Q: What does r2SCAN with HSE06's shift give for amorphous 90.1SiO₂·5.5Al₂O₃·4.4La₂O₃ (remark: a learned potential made the glass)?
A: The refractive index at a wavelength of 633 nm is 1.536.

Task: estimate the r2SCAN with HSE06's shift result for N0.52Si0.48 glass (mass density 3.041 g cm⁻³) (remark: a learned potential made the glass; this method failed a lab check: refractive index).
Answer: refractive index at a wavelength of 633 nm 2.408